First-principles data

K2TaSbO6 (space group No. 146) / a fit to the RPA's screening (on r²SCAN's bands) / reciprocal screening length: 1.35 Å⁻¹
Sr2PaP3 (space group No. 71) / a fit to the RPA's screening (on r²SCAN's bands) / reciprocal screening length: 1.25 Å⁻¹